Relaxed structures from a DFT study of Ga on Al's site next to Si on Al's site in Al2O3 (C2/m)

They can include metastable forms and reference structures, such as a clean host or a free molecule. Learned potentials proposed many of the starting structures, and made any amorphous part.

A periodic cell (Al74GaO114Si, charge +1), relaxed in HSE06:
190
Lattice="1.3653 11.6324 -5.4461 -10.4372 5.8162 -5.4461 3.1706 7.2702 10.8922" pbc="T T T"
Al -8.4 14.541 -9.279
Al -8.399 17.451 -9.288
O -8 11.624 -7.569
O -8.003 14.539 -7.573
O -8 17.45 -7.58
Al -5.207 13.099 -7.052
Al -5.198 15.997 -7.046
O -4.263 14.544 -6.764
O -4.241 11.668 -6.75
Al -8.342 10.181 -6.436
Al -8.324 13.087 -6.437
Al -2.424 14.54 -6.436
Al -8.321 15.994 -6.442
O -6.53 10.17 -5.758
O -0.596 11.617 -5.815
O -6.496 13.083 -5.804
O -6.493 15.997 -5.807
O -6.489 18.905 -5.821
O -8.462 8.691 -5.079
O -2.59 10.153 -5.09
O -8.489 11.632 -5.074
O -2.578 13.083 -5.071
O -8.481 14.543 -5.08
O -2.581 15.994 -5.079
Al -0.739 10.177 -4.45
Al -6.648 17.451 -4.453
Al -6.648 20.358 -4.452
Al -6.642 5.78 -4.437
Al -6.655 8.766 -4.414
Al -6.661 11.651 -4.431
Al -0.752 13.087 -4.445
Al -6.654 14.548 -4.445
O -4.81 8.73 -4.149
O 1.105 10.181 -4.13
O -4.815 11.634 -4.116
O 1.091 13.08 -4.13
O -4.812 14.541 -4.117
O -4.807 17.447 -4.124
Al -3.876 7.273 -3.84
Al -3.873 10.183 -3.833
Al -3.875 13.088 -3.828
Al -3.872 15.993 -3.831
O -6.926 7.269 -3.356
O -6.962 4.354 -3.31
O -1.054 8.722 -3.321
O -6.975 10.193 -3.29
O -1.065 11.625 -3.32
O -6.972 13.097 -3.307
O -1.063 14.539 -3.307
O -6.971 16.002 -3.313
O -6.96 18.904 -3.317
O -6.97 21.81 -3.312
O -3.475 4.363 -2.128
O -3.479 7.271 -2.137
O -3.476 10.177 -2.13
O -3.472 13.09 -2.117
O -3.469 15.987 -2.121
O -3.47 18.905 -2.136
Al -0.664 5.816 -1.611
Al -6.564 7.273 -1.624
Al -0.657 8.722 -1.612
Al -6.562 10.187 -1.588
Al -0.659 11.628 -1.616
Al -6.571 13.091 -1.603
Al -0.666 14.538 -1.601
Al -6.566 15.997 -1.609
Al -0.654 17.45 -1.622
Al -6.546 18.903 -1.615
Al -6.548 21.811 -1.612
O 0.266 4.358 -1.32
O -5.629 5.821 -1.333
O 0.276 7.267 -1.325
O -5.63 8.726 -1.331
O 0.277 10.177 -1.325
O -5.627 11.642 -1.311
O 0.27 13.084 -1.316
O -5.634 14.543 -1.312
O 0.268 15.991 -1.312
O -5.62 17.445 -1.32
O -5.617 20.359 -1.324
Al -3.788 5.817 -0.995
Al -3.788 8.722 -0.998
Al -3.789 11.629 -0.996
Al 2.116 13.085 -0.997
Al -3.8 14.54 -0.987
Al -3.784 17.453 -1.006
Al -3.782 20.358 -1.001
O -1.961 2.905 -0.361
O -1.958 5.817 -0.37
O -1.956 8.725 -0.371
O -7.863 10.181 -0.359
O -1.955 11.634 -0.368
O -7.867 13.089 -0.363
O -1.954 17.444 -0.381
O -1.952 14.536 -0.32
O -3.945 7.272 0.359
O -3.944 10.182 0.364
O 1.955 11.639 0.365
O -3.937 13.097 0.388
O 1.957 14.539 0.364
O -3.937 15.973 0.379
O -3.94 18.904 0.356
O -3.937 21.818 0.365
Al -2.115 4.359 0.995
Al -2.114 7.268 0.99
Al -2.113 10.167 0.988
Al -8.026 11.63 0.998
Al -2.109 13.056 0.975
Al -2.106 16.009 0.956
Al -2.111 18.917 0.973
O -0.271 4.356 1.318
O -0.276 7.272 1.32
O -6.174 8.727 1.318
O -0.275 10.181 1.318
O -6.183 11.628 1.321
O -0.285 13.094 1.334
O -6.186 14.543 1.323
O -0.288 15.984 1.339
O -6.171 17.453 1.319
O -0.278 18.9 1.327
O -6.161 20.355 1.324
Al 0.66 2.901 1.607
Al 0.653 5.816 1.614
Al -5.239 7.271 1.603
Al 0.661 8.725 1.608
Al -5.238 10.179 1.609
Al 0.658 11.634 1.604
Al -5.257 13.084 1.606
Al 0.673 14.538 1.607
Al -5.248 15.996 1.608
Al 0.654 17.444 1.608
Al -5.226 18.901 1.612
O -2.423 5.815 2.123
O -2.426 8.725 2.127
O -2.424 11.634 2.125
O -2.451 17.441 2.07
O -2.43 20.35 2.131
O -2.422 14.537 2.236
O 1.064 2.905 3.313
O 1.051 5.817 3.32
O 1.05 8.732 3.318
O -4.829 10.184 3.315
O 1.022 11.653 3.32
O -4.848 13.086 3.309
O 1.067 14.532 3.318
O -4.846 16.001 3.315
O 1.014 17.424 3.326
O 1.069 20.355 3.321
Al -2.024 8.727 3.831
Al -2.052 11.626 3.827
Si -2.026 14.521 3.822
Ga -2.058 17.448 3.83
O -1.095 7.274 4.127
O -1.102 10.194 4.127
O -6.988 11.638 4.126
O -1.156 13.161 4.094
O -7.004 14.542 4.12
O -1.12 15.851 4.11
Al 0.747 4.361 4.449
Al -5.153 11.633 4.447
Al -5.173 14.542 4.427
Al 0.744 7.273 4.451
Al 0.742 10.182 4.451
Al 0.789 13.093 4.462
Al 0.792 15.975 4.464
Al 0.757 18.902 4.457
O -3.249 14.535 4.947
O -3.317 8.727 5.079
O 2.571 10.191 5.076
O -3.318 11.642 5.083
O 2.594 13.088 5.077
O 2.593 15.99 5.079
O 0.582 5.813 5.817
O 0.584 8.731 5.812
O 0.579 11.655 5.799
O -5.281 13.112 5.806
O 0.595 14.535 5.804
Al 2.41 8.725 6.441
Al -3.479 10.169 6.447
Al 2.427 11.633 6.439
Al 2.441 14.537 6.451
O -1.633 13.084 6.74
O -1.639 10.177 6.771
Al -0.705 8.722 7.063
Al -0.7 11.629 7.06
O 2.096 7.268 7.577
O 2.099 10.185 7.57
O 2.112 13.086 7.572
Al 2.503 7.269 9.28
Al 2.493 10.179 9.278

A periodic cell (Al74GaO114Si, charge -1), relaxed in HSE06:
190
Lattice="1.3653 11.6324 -5.4461 -10.4372 5.8162 -5.4461 3.1706 7.2702 10.8922" pbc="T T T"
Al -8.396 14.54 -9.275
Al -8.401 17.455 -9.279
O -8.023 11.622 -7.556
O -8.013 14.542 -7.565
O -8.011 17.455 -7.569
Al -5.2 12.971 -7.061
Al -5.191 15.947 -7.06
O -4.282 14.473 -6.77
Al -8.358 10.182 -6.396
Al -8.324 13.082 -6.425
Al -2.442 14.504 -6.439
Al -8.318 15.996 -6.437
O -0.595 11.628 -5.796
O -6.502 13.082 -5.805
O -6.488 15.99 -5.814
O -6.487 18.903 -5.822
O -6.632 10.242 -5.655
O -8.504 8.683 -5.051
O -2.534 10.171 -5.057
O -8.542 11.681 -5.051
O -2.597 13.069 -5.073
O -8.484 14.552 -5.072
O -2.587 15.981 -5.085
Al -6.629 5.815 -4.467
Al -0.759 13.073 -4.457
Al -6.651 14.533 -4.458
Al -6.64 17.443 -4.459
Al -6.676 8.758 -4.419
Al -0.731 10.185 -4.428
Al -6.683 11.632 -4.419
Al -6.648 20.356 -4.449
O -4.824 8.729 -4.122
O 1.109 10.182 -4.111
O -4.824 11.633 -4.105
O 1.08 13.082 -4.109
O -4.816 14.537 -4.123
O -4.802 17.442 -4.142
Al -3.858 7.275 -3.882
Al -3.876 10.178 -3.867
Al -3.887 13.08 -3.83
Al -3.876 15.987 -3.841
O -6.954 4.361 -3.32
O -6.955 7.266 -3.324
O -1.022 8.718 -3.304
O -1.053 11.635 -3.3
O -6.974 13.095 -3.303
O -1.067 14.537 -3.315
O -6.963 15.993 -3.319
O -6.93 18.889 -3.331
O -6.94 21.816 -3.318
O -7.008 10.183 -3.248
O -3.484 7.262 -2.152
O -3.47 18.91 -2.162
O -3.488 4.335 -2.127
O -3.479 10.177 -2.146
O -3.475 13.087 -2.125
O -3.482 15.983 -2.139
Al -0.65 5.814 -1.585
Al -6.556 7.251 -1.62
Al -0.65 8.73 -1.6
Al -6.555 10.172 -1.574
Al -0.65 11.64 -1.602
Al -6.566 13.082 -1.603
Al -0.663 14.551 -1.607
Al -6.559 15.992 -1.613
Al -0.648 17.469 -1.636
Al -6.569 18.896 -1.614
Al -6.523 21.808 -1.62
O 0.253 4.355 -1.273
O -5.631 5.787 -1.329
O 0.272 7.275 -1.304
O -5.625 8.709 -1.315
O 0.279 10.186 -1.308
O -5.625 11.634 -1.307
O 0.275 13.097 -1.312
O -5.631 14.534 -1.323
O 0.27 16.007 -1.315
O -5.619 17.443 -1.341
O -5.622 20.346 -1.34
Al -3.79 5.805 -1.014
Al -3.784 8.718 -1.021
Al -3.783 11.629 -1.001
Al 2.116 13.093 -0.986
Al -3.791 14.539 -0.988
Al -3.779 17.456 -1.022
Al -3.791 20.354 -1.013
O -1.968 2.894 -0.368
O -1.967 5.814 -0.371
O -1.96 8.727 -0.374
O -7.863 10.185 -0.354
O -1.951 11.632 -0.368
O -7.866 13.089 -0.367
O -1.952 14.542 -0.358
O -1.958 17.449 -0.444
O -3.946 7.269 0.35
O -3.956 18.935 0.305
O -3.943 10.182 0.356
O 1.963 11.634 0.372
O -3.937 13.086 0.371
O 1.961 14.545 0.373
O -3.951 15.964 0.354
O -3.944 21.819 0.36
Al -2.102 18.942 0.933
Al -2.127 4.353 0.987
Al -2.128 7.278 0.987
Al -2.115 10.185 0.993
Al -8.019 11.637 0.999
Al -2.094 13.076 0.997
Al -2.121 16.013 0.974
O -0.291 4.361 1.339
O -0.298 7.289 1.333
O -6.17 8.731 1.306
O -0.272 10.187 1.322
O -6.173 11.635 1.315
O -0.254 13.091 1.321
O -6.173 14.536 1.312
O -6.145 17.447 1.312
O -0.263 18.9 1.301
O -6.138 20.343 1.338
O -0.276 15.987 1.358
Al 0.642 2.905 1.627
Al 0.623 5.828 1.63
Al -5.244 7.271 1.588
Al 0.659 8.731 1.615
Al -5.235 10.183 1.603
Al 0.67 11.637 1.619
Al -5.237 13.086 1.609
Al 0.685 14.537 1.644
Al -5.235 15.989 1.617
Al 0.655 17.447 1.629
Al -5.192 18.889 1.612
O -2.504 17.527 1.933
O -2.426 5.818 2.111
O -2.435 8.738 2.122
O -2.425 11.633 2.121
O -2.429 20.359 2.114
O -2.379 14.499 2.15
O 1.048 2.914 3.329
O 1.033 5.831 3.331
O 1.044 8.746 3.324
O -4.849 10.184 3.311
O 1.029 11.661 3.333
O -4.849 13.086 3.314
O 1.279 14.481 3.294
O -4.943 15.998 3.339
O 1.147 17.43 3.311
O 1.038 20.317 3.328
Al -2.018 8.776 3.824
Al -2.033 11.739 3.829
Si -2.061 14.85 3.813
Ga -2.259 17.139 3.753
O -1.098 7.305 4.114
O -1.108 10.248 4.12
O -6.987 11.641 4.123
O -1.176 13.258 4.074
O -7.012 14.523 4.14
O -1.135 18.759 4.101
O -0.718 15.675 4.278
Al 0.952 15.957 4.437
Al 0.744 4.37 4.464
Al 0.737 7.287 4.462
Al 0.734 10.206 4.461
Al -5.149 11.639 4.454
Al 0.733 13.133 4.465
Al -5.16 14.535 4.457
Al 0.691 18.839 4.454
O -3.316 8.742 5.062
O 2.58 10.178 5.076
O -3.321 11.635 5.079
O 2.617 13.047 5.105
O -3.291 14.482 5.066
O 2.661 15.99 5.109
O 0.584 5.819 5.822
O 0.588 8.735 5.817
O 0.586 11.635 5.811
O -5.307 13.087 5.813
O 0.704 14.453 5.891
Al 2.425 8.728 6.44
Al -3.477 10.184 6.439
Al 2.446 11.633 6.435
Al 2.469 14.501 6.49
O -1.635 10.172 6.767
O -1.623 13.08 6.758
Al -0.705 8.717 7.065
Al -0.7 11.626 7.057
O 2.113 7.275 7.573
O 2.122 10.179 7.575
O 2.159 13.051 7.608
Al 2.486 7.263 9.287
Al 2.511 10.169 9.286

A periodic cell (Al74GaO114Si, charge +1), relaxed in DD-r2SCAN (33.2% exact exchange):
190
Lattice="1.3586 11.5454 -5.41 -10.3475 5.7727 -5.41 3.1359 7.2159 10.82" pbc="T T T"
Al -8.322 14.431 -9.217
Al -8.32 17.319 -9.226
O -7.923 11.536 -7.519
O -7.927 14.429 -7.523
O -7.925 17.319 -7.53
Al -5.161 13.001 -7.004
Al -5.153 15.876 -6.999
O -4.201 11.58 -6.706
O -4.222 14.435 -6.72
Al -8.267 10.104 -6.393
Al -8.249 12.988 -6.394
Al -2.398 14.43 -6.392
Al -8.247 15.873 -6.399
O -0.586 11.53 -5.774
O -6.437 12.984 -5.763
O -6.435 15.876 -5.766
O -6.431 18.762 -5.779
O -6.469 10.092 -5.719
O -2.567 10.077 -5.058
O -8.39 8.625 -5.047
O -8.416 11.543 -5.042
O -2.554 12.984 -5.039
O -8.409 14.433 -5.048
O -2.557 15.874 -5.046
Al -6.585 5.737 -4.408
Al -6.598 8.699 -4.386
Al -0.732 10.099 -4.421
Al -6.604 11.562 -4.402
Al -0.744 12.988 -4.416
Al -6.597 14.438 -4.416
Al -6.592 17.319 -4.423
Al -6.592 20.204 -4.423
O -4.768 8.663 -4.12
O 1.097 10.103 -4.101
O -4.773 11.545 -4.086
O 1.084 12.981 -4.101
O -4.771 14.431 -4.087
O -4.766 17.315 -4.094
Al -3.837 7.217 -3.813
Al -3.836 10.106 -3.807
Al -3.838 12.989 -3.802
Al -3.834 15.873 -3.804
O -6.907 4.321 -3.287
O -6.871 7.214 -3.333
O -1.048 8.656 -3.298
O -6.919 10.115 -3.269
O -1.059 11.537 -3.298
O -6.916 12.997 -3.285
O -1.057 14.429 -3.285
O -6.916 15.881 -3.29
O -6.906 18.761 -3.294
O -6.916 21.645 -3.289
O -3.441 4.329 -2.114
O -3.445 7.216 -2.122
O -3.442 10.1 -2.115
O -3.438 12.991 -2.103
O -3.435 15.867 -2.106
O -3.436 18.763 -2.122
Al -0.661 5.771 -1.6
Al -6.513 7.218 -1.613
Al -0.654 8.656 -1.601
Al -6.51 10.11 -1.578
Al -0.656 11.54 -1.605
Al -6.519 12.993 -1.592
Al -0.663 14.428 -1.59
Al -6.514 15.877 -1.598
Al -0.652 17.318 -1.61
Al -6.495 18.761 -1.603
Al -6.497 21.647 -1.601
O 0.267 4.324 -1.313
O -5.582 5.777 -1.325
O 0.276 7.211 -1.318
O -5.582 8.66 -1.324
O 0.276 10.1 -1.318
O -5.579 11.554 -1.303
O 0.269 12.985 -1.309
O -5.586 14.433 -1.304
O 0.267 15.87 -1.304
O -5.573 17.314 -1.312
O -5.569 20.206 -1.316
Al -3.755 5.772 -0.987
Al -3.755 8.655 -0.989
Al -3.756 11.541 -0.988
Al 2.1 12.986 -0.99
Al -3.767 14.43 -0.979
Al -3.752 17.322 -0.997
Al -3.749 20.205 -0.993
O -1.943 2.883 -0.356
O -1.941 5.772 -0.364
O -1.939 8.659 -0.366
O -7.798 10.104 -0.354
O -1.938 11.546 -0.363
O -7.802 12.99 -0.358
O -1.937 17.313 -0.375
O -1.935 14.426 -0.316
O -3.914 7.217 0.356
O -3.913 10.105 0.361
O 1.937 11.55 0.36
O -3.906 12.999 0.385
O 1.939 14.429 0.359
O -3.907 15.853 0.376
O -3.91 18.762 0.353
O -3.906 21.654 0.361
Al -2.1 4.325 0.988
Al -2.098 7.213 0.983
Al -2.097 10.09 0.982
Al -7.963 11.542 0.991
Al -2.094 12.958 0.97
Al -2.092 15.888 0.952
Al -2.096 18.773 0.968
O -0.271 4.322 1.311
O -0.276 7.217 1.313
O -6.126 8.661 1.313
O -0.275 10.103 1.312
O -6.135 11.54 1.315
O -0.284 12.995 1.328
O -6.138 14.433 1.317
O -0.287 15.863 1.332
O -6.124 17.322 1.313
O -0.279 18.758 1.32
O -6.114 20.202 1.317
Al 0.657 2.878 1.597
Al 0.649 5.772 1.603
Al -5.194 7.216 1.594
Al 0.657 8.659 1.598
Al -5.194 10.102 1.599
Al 0.655 11.546 1.593
Al -5.214 12.986 1.596
Al 0.669 14.429 1.597
Al -5.205 15.876 1.598
Al 0.65 17.313 1.598
Al -5.182 18.759 1.602
O -2.41 5.77 2.11
O -2.413 8.659 2.114
O -2.409 11.547 2.113
O -2.435 17.309 2.06
O -2.416 20.197 2.118
O -2.407 14.428 2.224
O 1.057 2.882 3.29
O 1.044 5.772 3.298
O 1.044 8.665 3.296
O -4.788 10.107 3.293
O 1.014 11.564 3.298
O -4.806 12.988 3.287
O 1.056 14.423 3.296
O -4.803 15.88 3.293
O 1.006 17.293 3.303
O 1.062 20.202 3.299
Al -2.014 8.66 3.806
Al -2.04 11.538 3.803
Si -2.013 14.413 3.799
Ga -2.046 17.318 3.806
O -1.089 7.218 4.099
O -1.095 10.116 4.099
O -6.934 11.55 4.097
O -1.149 13.062 4.067
O -6.949 14.433 4.091
O -1.115 15.735 4.082
Al 0.738 4.327 4.42
Al 0.735 7.217 4.423
Al 0.733 10.104 4.422
Al -5.114 11.545 4.418
Al 0.777 12.994 4.433
Al -5.133 14.433 4.399
Al 0.78 15.856 4.435
Al 0.747 18.761 4.428
O -3.224 14.426 4.918
O -3.294 8.661 5.048
O 2.546 10.113 5.045
O 2.568 12.989 5.046
O 2.568 15.87 5.048
O -3.294 11.554 5.052
O 0.571 5.768 5.776
O 0.572 8.665 5.772
O 0.568 11.567 5.759
O -5.244 13.012 5.765
O 0.583 14.425 5.764
Al 2.383 8.659 6.398
Al -3.457 10.092 6.404
Al 2.4 11.545 6.397
Al 2.413 14.428 6.408
O -1.632 10.101 6.728
O -1.626 12.986 6.698
Al -0.702 8.656 7.016
Al -0.697 11.541 7.014
O 2.068 7.213 7.528
O 2.071 10.108 7.521
O 2.083 12.987 7.523
Al 2.472 7.214 9.219
Al 2.462 10.102 9.217

A periodic cell (Al74GaO114Si, charge -1), relaxed in DD-r2SCAN (33.2% exact exchange):
190
Lattice="1.3586 11.5454 -5.41 -10.3475 5.7727 -5.41 3.1359 7.2159 10.82" pbc="T T T"
Al -8.317 14.431 -9.213
Al -8.322 17.325 -9.217
O -7.948 11.535 -7.506
O -7.938 14.433 -7.515
O -7.935 17.324 -7.519
Al -5.157 12.872 -7.014
Al -5.148 15.826 -7.013
O -4.242 14.362 -6.727
Al -8.287 10.106 -6.353
Al -8.252 12.985 -6.382
Al -2.417 14.395 -6.395
Al -8.245 15.877 -6.393
O -0.586 11.541 -5.755
O -6.444 12.984 -5.764
O -6.431 15.87 -5.773
O -6.429 18.761 -5.781
O -6.571 10.168 -5.621
O -2.564 15.861 -5.053
O -8.432 8.619 -5.02
O -2.511 10.093 -5.026
O -8.47 11.593 -5.02
O -2.575 12.969 -5.042
O -8.413 14.442 -5.04
Al -6.573 5.772 -4.438
Al -6.62 8.692 -4.393
Al -0.722 10.108 -4.399
Al -6.627 11.545 -4.392
Al -0.752 12.975 -4.427
Al -6.595 14.424 -4.428
Al -6.584 17.312 -4.43
Al -6.592 20.203 -4.42
O -4.783 8.663 -4.097
O 1.102 10.106 -4.081
O -4.784 11.546 -4.076
O 1.073 12.984 -4.08
O -4.775 14.428 -4.093
O -4.761 17.311 -4.112
Al -3.822 7.221 -3.856
Al -3.84 10.101 -3.843
Al -3.851 12.982 -3.804
Al -3.84 15.867 -3.814
O -6.901 4.328 -3.298
O -6.901 7.212 -3.302
O -1.016 8.653 -3.281
O -1.047 11.547 -3.278
O -6.921 12.997 -3.281
O -1.062 14.428 -3.292
O -6.909 15.874 -3.296
O -6.876 18.747 -3.309
O -6.885 21.652 -3.296
O -6.954 10.107 -3.228
O -3.455 4.302 -2.112
O -3.451 7.207 -2.139
O -3.446 10.1 -2.133
O -3.442 12.989 -2.111
O -3.448 15.864 -2.123
O -3.437 18.768 -2.147
Al -0.649 5.771 -1.574
Al -6.506 7.196 -1.61
Al -0.648 8.665 -1.588
Al -6.505 10.095 -1.565
Al -0.648 11.553 -1.591
Al -6.515 12.984 -1.592
Al -0.661 14.442 -1.596
Al -6.509 15.872 -1.602
Al -0.646 17.339 -1.623
Al -6.52 18.755 -1.604
Al -6.472 21.645 -1.609
O 0.25 4.324 -1.265
O -5.585 5.743 -1.322
O 0.27 7.221 -1.297
O -5.579 8.644 -1.31
O 0.278 10.11 -1.301
O -5.579 11.546 -1.301
O 0.273 13 -1.305
O -5.584 14.426 -1.315
O 0.268 15.887 -1.308
O -5.573 17.312 -1.333
O -5.575 20.194 -1.333
Al -3.759 5.762 -1.006
Al -3.752 8.653 -1.014
Al -3.751 11.542 -0.994
Al 2.099 12.995 -0.979
Al -3.759 14.43 -0.98
Al -3.748 17.325 -1.013
Al -3.759 20.202 -1.006
O -1.953 2.872 -0.363
O -1.952 5.77 -0.366
O -1.944 8.661 -0.369
O -7.799 10.108 -0.351
O -1.935 11.545 -0.364
O -7.802 12.991 -0.362
O -1.936 14.433 -0.353
O -1.942 17.319 -0.435
O -3.918 7.214 0.345
O -3.926 18.793 0.302
O -3.914 10.106 0.351
O 1.944 11.547 0.367
O -3.908 12.988 0.366
O 1.942 14.436 0.37
O -3.922 15.845 0.352
O -3.914 21.656 0.355
Al -2.089 18.8 0.928
Al -2.113 4.32 0.981
Al -2.114 7.223 0.981
Al -2.101 10.109 0.986
Al -7.957 11.549 0.992
Al -2.081 12.978 0.991
Al -2.109 15.893 0.971
O -0.293 4.328 1.332
O -0.299 7.234 1.326
O -6.123 8.666 1.298
O -0.273 10.11 1.314
O -6.126 11.548 1.307
O -0.255 12.992 1.315
O -6.126 14.427 1.304
O -6.1 17.317 1.305
O -0.265 18.759 1.295
O -6.09 20.191 1.331
O -0.278 15.868 1.351
Al 0.638 2.883 1.617
Al 0.619 5.784 1.62
Al -5.201 7.217 1.578
Al 0.654 8.665 1.604
Al -5.192 10.106 1.592
Al 0.665 11.55 1.608
Al -5.194 12.988 1.598
Al 0.678 14.429 1.634
Al -5.194 15.87 1.606
Al 0.65 17.317 1.62
Al -5.148 18.747 1.602
O -2.49 17.399 1.926
O -2.414 5.775 2.099
O -2.422 8.672 2.108
O -2.412 11.546 2.108
O -2.366 14.387 2.137
O -2.417 20.207 2.101
O 1.04 2.892 3.307
O 1.024 5.788 3.309
O 1.035 8.68 3.302
O -4.809 10.107 3.288
O 1.022 11.573 3.31
O -4.81 12.988 3.291
O 1.269 14.374 3.273
O -4.91 15.878 3.317
O 1.14 17.3 3.289
O 1.028 20.164 3.305
Ga -2.248 17.013 3.73
Al -2.009 8.711 3.799
Al -2.023 11.653 3.803
Si -2.055 14.746 3.788
O -1.169 13.16 4.048
O -1.093 7.251 4.085
O -1.102 10.172 4.091
O -6.934 11.554 4.094
O -6.96 14.414 4.112
O -1.133 18.613 4.073
O -0.715 15.561 4.238
Al 0.734 4.337 4.435
Al 0.727 7.232 4.433
Al 0.724 10.129 4.431
Al -5.111 11.552 4.424
Al 0.722 13.035 4.435
Al -5.123 14.426 4.428
Al 0.941 15.839 4.412
Al 0.682 18.697 4.425
O -3.293 8.677 5.03
O 2.554 10.102 5.045
O -3.298 11.548 5.047
O -3.268 14.371 5.032
O 2.591 12.95 5.073
O 2.637 15.87 5.078
O 0.571 5.775 5.782
O 0.575 8.67 5.776
O 0.574 11.549 5.771
O -5.271 12.989 5.772
O 0.691 14.35 5.847
Al 2.397 8.663 6.397
Al -3.456 10.108 6.396
Al 2.417 11.547 6.392
Al 2.442 14.394 6.445
O -1.629 10.096 6.724
O -1.617 12.982 6.716
Al -0.704 8.652 7.018
Al -0.698 11.539 7.011
O 2.083 7.221 7.523
O 2.092 10.102 7.526
O 2.127 12.955 7.557
Al 2.453 7.209 9.226
Al 2.479 10.093 9.225

A periodic cell (Al74GaO114Si, charge +1), relaxed in r2SCAN:
190
Lattice="1.3651 11.64 -5.4524 -10.4439 5.82 -5.4524 3.1743 7.275 10.9047" pbc="T T T"
Al -8.406 14.55 -9.29
Al -8.404 17.462 -9.298
O -8.001 11.631 -7.579
O -8.005 14.547 -7.583
O -8.003 17.461 -7.59
Al -5.214 13.106 -7.059
Al -5.204 16.006 -7.053
O -4.243 11.675 -6.759
O -4.266 14.552 -6.772
Al -8.326 16.004 -6.45
Al -8.346 10.186 -6.445
Al -8.329 13.094 -6.445
Al -2.426 14.548 -6.444
O -6.533 10.176 -5.762
O -0.597 11.624 -5.819
O -6.5 13.091 -5.808
O -6.498 16.006 -5.811
O -6.494 18.916 -5.825
O -8.469 8.696 -5.086
O -2.593 10.159 -5.097
O -8.495 11.638 -5.081
O -2.581 13.09 -5.078
O -8.488 14.551 -5.087
O -2.584 16.003 -5.086
Al -0.742 10.182 -4.453
Al -6.654 17.461 -4.456
Al -6.654 20.37 -4.455
Al -6.648 5.783 -4.439
Al -6.66 8.77 -4.417
Al -6.667 11.658 -4.434
Al -0.755 13.094 -4.448
Al -6.659 14.556 -4.448
O -4.815 8.734 -4.152
O 1.103 10.186 -4.133
O -4.819 11.641 -4.119
O 1.089 13.088 -4.133
O -4.817 14.55 -4.12
O -4.812 17.457 -4.127
Al -3.877 7.276 -3.844
Al -3.875 10.189 -3.839
Al -3.877 13.096 -3.833
Al -3.874 16.003 -3.835
O -6.935 7.273 -3.357
O -6.971 4.356 -3.312
O -1.059 8.727 -3.323
O -6.984 10.199 -3.293
O -1.07 11.632 -3.322
O -6.98 13.104 -3.309
O -1.069 14.547 -3.31
O -6.979 16.011 -3.315
O -6.969 18.915 -3.319
O -6.979 21.823 -3.314
O -3.474 4.364 -2.131
O -3.478 7.274 -2.14
O -3.475 10.183 -2.134
O -3.471 13.098 -2.12
O -3.468 15.997 -2.124
O -3.468 18.916 -2.139
Al -0.68 2.91 -1.615
Al -0.667 5.819 -1.612
Al -6.57 7.277 -1.625
Al -0.66 8.727 -1.612
Al -6.568 10.193 -1.589
Al -0.661 11.634 -1.617
Al -6.576 13.099 -1.603
Al -0.668 14.546 -1.602
Al -6.572 16.007 -1.61
Al -0.657 17.46 -1.622
Al -6.552 18.915 -1.615
Al -6.554 21.824 -1.613
O 0.268 4.359 -1.323
O -5.632 5.823 -1.335
O 0.277 7.271 -1.327
O -5.632 8.731 -1.333
O 0.278 10.183 -1.327
O -5.629 11.649 -1.313
O 0.271 13.091 -1.319
O -5.636 14.552 -1.314
O 0.269 16.001 -1.314
O -5.623 17.456 -1.322
O -5.619 20.371 -1.326
Al -3.789 5.819 -0.996
Al -3.789 8.726 -1
Al -3.79 11.635 -0.998
Al 2.118 13.092 -0.999
Al -3.801 14.548 -0.989
Al -3.786 17.464 -1.008
Al -3.784 20.371 -1.003
O -1.962 2.906 -0.359
O -1.959 5.819 -0.368
O -1.957 8.73 -0.369
O -7.867 10.187 -0.357
O -1.956 11.64 -0.367
O -7.871 13.097 -0.361
O -1.955 17.455 -0.379
O -1.953 14.545 -0.319
O -3.948 7.276 0.359
O -3.947 10.188 0.363
O 1.955 11.645 0.364
O -3.94 13.105 0.388
O 1.957 14.547 0.363
O -3.94 15.983 0.379
O -3.943 18.916 0.355
O -3.94 21.831 0.364
Al -2.117 4.36 0.998
Al -2.116 7.272 0.993
Al -2.115 10.173 0.991
Al -8.031 11.637 1.001
Al -2.111 13.063 0.978
Al -2.108 16.018 0.959
Al -2.113 18.929 0.977
O -0.272 4.357 1.321
O -0.277 7.276 1.323
O -6.178 8.731 1.322
O -0.276 10.186 1.321
O -6.188 11.635 1.324
O -0.286 13.101 1.338
O -6.191 14.551 1.326
O -0.289 15.993 1.342
O -6.176 17.464 1.322
O -0.28 18.912 1.33
O -6.166 20.368 1.327
Al 0.662 2.902 1.609
Al 0.655 5.819 1.615
Al -5.24 7.275 1.605
Al 0.662 8.73 1.611
Al -5.24 10.185 1.611
Al 0.66 11.641 1.606
Al -5.259 13.092 1.608
Al 0.674 14.547 1.609
Al -5.25 16.006 1.61
Al 0.655 17.454 1.611
Al -5.227 18.913 1.614
O -2.428 5.817 2.128
O -2.431 8.73 2.131
O -2.428 11.641 2.129
O -2.456 17.452 2.075
O -2.436 20.363 2.135
O -2.426 14.546 2.24
O 1.069 2.906 3.316
O 1.056 5.82 3.323
O 1.055 8.737 3.321
O -4.828 10.19 3.318
O 1.026 11.659 3.323
O -4.846 13.094 3.312
O 1.071 14.541 3.321
O -4.843 16.01 3.318
O 1.02 17.435 3.328
O 1.074 20.367 3.324
Al -2.026 8.732 3.836
Al -2.053 11.633 3.833
Si -2.028 14.531 3.828
Ga -2.06 17.46 3.835
O -1.094 7.277 4.132
O -1.101 10.2 4.131
O -6.991 11.644 4.13
O -1.154 13.169 4.098
O -7.006 14.551 4.124
O -1.117 15.862 4.114
Al -5.174 14.551 4.432
Al 0.749 4.363 4.453
Al 0.745 7.277 4.456
Al 0.744 10.188 4.455
Al -5.155 11.639 4.451
Al 0.79 13.101 4.466
Al 0.793 15.986 4.468
Al 0.759 18.913 4.461
O -3.25 14.545 4.957
O -3.318 8.732 5.087
O 2.573 10.196 5.084
O -3.319 11.648 5.092
O 2.596 13.095 5.085
O 2.596 16 5.087
O 0.583 5.816 5.822
O 0.584 8.736 5.818
O 0.58 11.662 5.804
O -5.284 13.119 5.811
O 0.596 14.544 5.81
Al 2.429 11.64 6.449
Al 2.411 8.73 6.45
Al -3.481 10.175 6.456
Al 2.442 14.546 6.461
O -1.634 13.092 6.75
O -1.64 10.183 6.78
Al -0.703 8.727 7.071
Al -0.698 11.636 7.069
O 2.095 7.272 7.588
O 2.098 10.19 7.581
O 2.11 13.093 7.583
Al 2.505 7.273 9.292
